DFT results

gaseous LuH3 / PBE0-D3(BJ) / Lu-H distance (centre to ligand) 1.938 Å / intrinsic atomic orbital charge on the central Lu 1.31 e / Bader charge on the central Lu 1.99 e